gaseous Bi(SH)3, name: tris(sulfanyl)bismuth
functional: binary-encounter-Bethe (BEB) theory on Hartree-Fock orbitals with an ωB97M-V threshold
remark: not checked against measurements
electron-impact ionization rate coefficient (Maxwellian electrons, kT = 2 eV): 7.4e-16 m³/s
electron-impact ionization rate coefficient (Maxwellian electrons, kT = 3 eV): 5.4e-15 m³/s
electron-impact ionization rate coefficient (Maxwellian electrons, kT = 5 eV): 3.1e-14 m³/s
electron-impact ionization rate coefficient (Maxwellian electrons, kT = 10 eV): 1.4e-13 m³/s

gaseous CHFClBr, name: bromochlorofluoromethane
functional: binary-encounter-Bethe (BEB) theory on Hartree-Fock orbitals with an ωB97M-V threshold
remark: not checked against measurements
electron-impact ionization rate coefficient (Maxwellian electrons, kT = 2 eV): 1.6e-16 m³/s
electron-impact ionization rate coefficient (Maxwellian electrons, kT = 3 eV): 1.5e-15 m³/s
electron-impact ionization rate coefficient (Maxwellian electrons, kT = 5 eV): 1.1e-14 m³/s
electron-impact ionization rate coefficient (Maxwellian electrons, kT = 10 eV): 6.2e-14 m³/s

gaseous MnCl(CO)5, name: pentacarbonylchloromanganese
functional: binary-encounter-Bethe (BEB) theory on Hartree-Fock orbitals with an ωB97M-V threshold
remark: not checked against measurements; its ionization threshold is unsure; Hartree-Fock's electronic state may differ from DFT's
electron-impact ionization rate coefficient (Maxwellian electrons, kT = 2 eV): 4.9e-16 m³/s
electron-impact ionization rate coefficient (Maxwellian electrons, kT = 3 eV): 3.3e-15 m³/s
electron-impact ionization rate coefficient (Maxwellian electrons, kT = 5 eV): 2e-14 m³/s
electron-impact ionization rate coefficient (Maxwellian electrons, kT = 10 eV): 1.1e-13 m³/s

gaseous Si(NEt2), name: (diethylamido)silicon
functional: binary-encounter-Bethe (BEB) theory on Hartree-Fock orbitals with an ωB97M-V threshold
remark: not checked against measurements
electron-impact ionization rate coefficient (Maxwellian electrons, kT = 2 eV): 1.6e-15 m³/s
electron-impact ionization rate coefficient (Maxwellian electrons, kT = 3 eV): 7.2e-15 m³/s
electron-impact ionization rate coefficient (Maxwellian electrons, kT = 5 eV): 3.1e-14 m³/s
electron-impact ionization rate coefficient (Maxwellian electrons, kT = 10 eV): 1.3e-13 m³/s

gaseous Si(NH2)(OMe), name: amido(methoxo)silicon
functional: binary-encounter-Bethe (BEB) theory on Hartree-Fock orbitals with an ωB97M-V threshold
remark: not checked against measurements
electron-impact ionization rate coefficient (Maxwellian electrons, kT = 2 eV): 3.7e-16 m³/s
electron-impact ionization rate coefficient (Maxwellian electrons, kT = 3 eV): 2.5e-15 m³/s
electron-impact ionization rate coefficient (Maxwellian electrons, kT = 5 eV): 1.5e-14 m³/s
electron-impact ionization rate coefficient (Maxwellian electrons, kT = 10 eV): 7e-14 m³/s

gaseous TiOCl2, name: dichlorooxotitanium
functional: binary-encounter-Bethe (BEB) theory on Hartree-Fock orbitals with an ωB97M-V threshold
remark: not checked against measurements; Hartree-Fock's electronic state may differ from DFT's
electron-impact ionization rate coefficient (Maxwellian electrons, kT = 2 eV): 1.1e-16 m³/s
electron-impact ionization rate coefficient (Maxwellian electrons, kT = 3 eV): 1.3e-15 m³/s
electron-impact ionization rate coefficient (Maxwellian electrons, kT = 5 eV): 1.1e-14 m³/s
electron-impact ionization rate coefficient (Maxwellian electrons, kT = 10 eV): 6.4e-14 m³/s

gaseous HfHF3, name: trifluorohydridohafnium
functional: binary-encounter-Bethe (BEB) theory on Hartree-Fock orbitals with an ωB97M-V threshold
remark: not checked against measurements; Hartree-Fock's electronic state may differ from DFT's
electron-impact ionization rate coefficient (Maxwellian electrons, kT = 2 eV): 4.1e-17 m³/s
electron-impact ionization rate coefficient (Maxwellian electrons, kT = 3 eV): 4.8e-16 m³/s
electron-impact ionization rate coefficient (Maxwellian electrons, kT = 5 eV): 4.3e-15 m³/s
electron-impact ionization rate coefficient (Maxwellian electrons, kT = 10 eV): 3e-14 m³/s

gaseous ZrCl3(NC4H8), name: trichloro(pyrrolidino)zirconium
functional: binary-encounter-Bethe (BEB) theory on Hartree-Fock orbitals with an ωB97M-V threshold
remark: not checked against measurements; Hartree-Fock's electronic state may differ from DFT's
electron-impact ionization rate coefficient (Maxwellian electrons, kT = 2 eV): 4e-16 m³/s
electron-impact ionization rate coefficient (Maxwellian electrons, kT = 3 eV): 3.7e-15 m³/s
electron-impact ionization rate coefficient (Maxwellian electrons, kT = 5 eV): 2.7e-14 m³/s
electron-impact ionization rate coefficient (Maxwellian electrons, kT = 10 eV): 1.6e-13 m³/s

gaseous PtO(OH), name: hydroxooxoplatinum
functional: binary-encounter-Bethe (BEB) theory on Hartree-Fock orbitals with an ωB97M-V threshold
remark: not checked against measurements; its ionization threshold is unsure; Hartree-Fock's electronic state may differ from DFT's
electron-impact ionization rate coefficient (Maxwellian electrons, kT = 2 eV): 1.1e-16 m³/s
electron-impact ionization rate coefficient (Maxwellian electrons, kT = 3 eV): 1.1e-15 m³/s
electron-impact ionization rate coefficient (Maxwellian electrons, kT = 5 eV): 8.1e-15 m³/s
electron-impact ionization rate coefficient (Maxwellian electrons, kT = 10 eV): 4.8e-14 m³/s

gaseous WCp2H, name: bis(cyclopentadienyl)hydridotungsten
functional: binary-encounter-Bethe (BEB) theory on Hartree-Fock orbitals with an ωB97M-V threshold
remark: not checked against measurements; Hartree-Fock's electronic state may differ from DFT's
electron-impact ionization rate coefficient (Maxwellian electrons, kT = 2 eV): 2.1e-15 m³/s
electron-impact ionization rate coefficient (Maxwellian electrons, kT = 3 eV): 1.1e-14 m³/s
electron-impact ionization rate coefficient (Maxwellian electrons, kT = 5 eV): 5.2e-14 m³/s
electron-impact ionization rate coefficient (Maxwellian electrons, kT = 10 eV): 2.2e-13 m³/s

gaseous PtF6, name: platinum hexafluoride
functional: binary-encounter-Bethe (BEB) theory on Hartree-Fock orbitals with an ωB97M-V threshold
remark: not checked against measurements; its ionization threshold is unsure; Hartree-Fock's electronic state may differ from DFT's
electron-impact ionization rate coefficient (Maxwellian electrons, kT = 2 eV): 5.8e-18 m³/s
electron-impact ionization rate coefficient (Maxwellian electrons, kT = 3 eV): 1.4e-16 m³/s
electron-impact ionization rate coefficient (Maxwellian electrons, kT = 5 eV): 2.4e-15 m³/s
electron-impact ionization rate coefficient (Maxwellian electrons, kT = 10 eV): 2.6e-14 m³/s

gaseous AlH(NEtMe2), name: (ethyldimethylamine)hydridoaluminium
functional: binary-encounter-Bethe (BEB) theory on Hartree-Fock orbitals with an ωB97M-V threshold
remark: not checked against measurements
electron-impact ionization rate coefficient (Maxwellian electrons, kT = 2 eV): 2.5e-15 m³/s
electron-impact ionization rate coefficient (Maxwellian electrons, kT = 3 eV): 1e-14 m³/s
electron-impact ionization rate coefficient (Maxwellian electrons, kT = 5 eV): 4e-14 m³/s
electron-impact ionization rate coefficient (Maxwellian electrons, kT = 10 eV): 1.5e-13 m³/s